| Formula | Symmetry | Case | Functional | Bulk modulus K [GPa] | lab value |
|---|---|---|---|---|---|
| NbCo2B4 | Immm, no. 71 | lattice parameters set to CrCo2B4 values | DFT (r2SCAN) | 465 | - |
| zinc-blende GaSb | F-43m | - | DFT (r2SCAN) | 54 | bulk modulus = 57 GPa (zincblende) |
| YScS | P4/nmm, no. 129 | - | SG4 | 86 | - |
| Mo4N3 | C2/m | - | PET-MAD-S 1.6 (machine-learned potential) | 290 | - |
| ordered Mg0.5Cd0.5Se0.75Te0.25 | C2, no. 5 | - | DFT (r2SCAN) | 48 | - |
| MgCd2Sc6In3 | C2/m, no. 12 | - | MACE-MPA-0 (machine-learned potential) | 61 | - |
| Cu2SnS2Te | Imm2, no. 44 | - | DFT (r2SCAN) | 64 | - |
| Ag4ZrTe4 | I-42m, no. 121 | - | PET-OMat-S (machine-learned potential) | 34 | - |
| Sc2Fe2Al | Immm | - | DFT (r2SCAN) | 80 | - |
| Cu2RhCo4Ni | P4/mmm, no. 123 | - | rVV10 | 184 | - |
| In4CuO7 | C2/m, no. 12 | - | DFT-PBEsol | 110 | - |
| ordered Ti4Mo0.5W0.5Co3 | I4/mmm, no. 139 | - | MACE-MPA-0 (machine-learned potential) | 168 | - |